Simulation summary

When Sr3LaMn2W2O12 (P1) is calculated with r2SCAN+U, the E(VB) − E(VB−1) in the spin channel of the valence-band maximum is 0.40 eV.